Computed values

When GaZn₃Mn₄Ge₄ (space group Amm2, No. 38) is calculated with PET-OMat-S (machine-learned potential), the minimum optical phonon frequency ω_min at the Γ point (imaginary modes negative) is 87.17 cm⁻¹.